Computed values

We ran r2SCAN on Ta₂TiWCo₈ (space group P4̄m2) (pressurized to 4 GPa) and found that its reflectance at 589 nm is 59.66 %, its refractive index at 589 nm is 3.250, its extinction coefficient at 589 nm is 3.764, its refractive index at 193 nm is 1.282 and its extinction coefficient at 193 nm is 2.367.
When AuAg₂SnBi (space group P3m1) (cell parameters taken from AuIn₂SnBi) is calculated with SCAN+rVV10, the reflectance at 589 nm is 75.61 %, the refractive index at 589 nm is 1.563, the extinction coefficient at 589 nm is 4.366, the refractive index at 193 nm is 0.732 and the extinction coefficient at 193 nm is 1.440.
We ran r2SCAN on ScAuGa (space group P6̄m2) and found that its reflectance at 589 nm is 49.88 %, its refractive index at 589 nm is 2.993, its extinction coefficient at 589 nm is 2.818 and its extinction coefficient at 193 nm is 2.126.
When Ti₂PSb (space group P6₃/mmc) (-2% uniaxial strain parallel to [112̄0]) is calculated with LAK, the reflectance at 589 nm is 42.58 %, the refractive index at 589 nm is 3.140, the extinction coefficient at 589 nm is 2.176, the refractive index at 193 nm is 1.808 and the extinction coefficient at 193 nm is 2.285.
We ran rev-vdW-DF2 on HfSe₃ (space group P2₁/m) ((001)-plane biaxial strain: -2%) and found that its reflectance at 589 nm is 33.55 %, its refractive index at 589 nm is 2.876, its extinction coefficient at 589 nm is 1.513, its refractive index at 193 nm is 1.858 and its extinction coefficient at 193 nm is 2.224.
We ran PBEsol on Ca₂HfNbSe₆ (space group P4/mmm) (cell parameters taken from Sr₂HfNbSe₆) and found that its reflectance at 589 nm is 35.10 %, its refractive index at 589 nm is 2.465, its extinction coefficient at 589 nm is 1.785, its refractive index at 193 nm is 1.597 and its extinction coefficient at 193 nm is 1.666.
When TaMoN (space group P4/nmm) (+1% uniaxial strain along [001]) is calculated with r2SCAN, the reflectance at 589 nm is 50.28 %, the refractive index at 589 nm is 3.656, the extinction coefficient at 589 nm is 2.781, the refractive index at 193 nm is 1.526 and the extinction coefficient at 193 nm is 2.714.
When PtCu₃ (space group Pmm2) is calculated with LDA, the reflectance at 589 nm is 63.77 %, the refractive index at 589 nm is 2.360, the extinction coefficient at 589 nm is 3.842, the refractive index at 193 nm is 1.232 and the extinction coefficient at 193 nm is 1.681.
When Hf₂RhZn₃ (space group P4mm) (cell parameters taken from Hf₂RhAu₃) is calculated with PBEsol, the reflectance at 589 nm is 55.45 %, the refractive index at 589 nm is 3.510, the extinction coefficient at 589 nm is 3.343, the refractive index at 193 nm is 1.296 and the extinction coefficient at 193 nm is 1.880.
We ran PBEsol on Ta6AlGa (space group Amm2) and found that its reflectance at 589 nm is 56.76 %, its refractive index at 589 nm is 3.619 and its refractive index at 193 nm is 1.620.
When NbAl₃ (space group Pmm2) is calculated with r2SCAN, the reflectance at 589 nm is 55.64 %, the refractive index at 589 nm is 4.638, the extinction coefficient at 589 nm is 3.167, the refractive index at 193 nm is 1.021 and the extinction coefficient at 193 nm is 2.881.
When Pt4Cu2InGa (space group I4/mmm) is calculated with AM05, the reflectance at 589 nm is 58.25 %, the refractive index at 589 nm is 2.885, the extinction coefficient at 589 nm is 3.542, the refractive index at 193 nm is 1.859 and the extinction coefficient at 193 nm is 1.981.
When SnGeGa₄Se₈ (space group R3m) (cell parameters taken from SnGeIn₄Se₈) is calculated with PBEsol, the reflectance at 589 nm is 35.56 %, the refractive index at 589 nm is 3.503, the extinction coefficient at 589 nm is 1.211, the refractive index at 193 nm is 1.029 and the extinction coefficient at 193 nm is 1.909.
We ran PBEsol on Nb2WO8 (space group Cm) and found that its reflectance at 589 nm is 21.16 %, its refractive index at 589 nm is 2.703, its extinction coefficient at 589 nm is 0.021, its refractive index at 193 nm is 1.272 and its extinction coefficient at 193 nm is 1.157.
We ran PBEsol on NbGe₇C₈ (space group P3m1) and found that its reflectance at 589 nm is 30.25 %, its refractive index at 589 nm is 3.415, its extinction coefficient at 589 nm is 0.307, its refractive index at 193 nm is 2.989 and its extinction coefficient at 193 nm is 2.833.
We ran MVS on TaRhAu (space group I4mm) ((001)-plane biaxial strain: -3.6%) and found that its reflectance at 589 nm is 42.24 %, its refractive index at 589 nm is 4.079, its extinction coefficient at 589 nm is 1.566, its refractive index at 193 nm is 1.479 and its extinction coefficient at 193 nm is 2.402.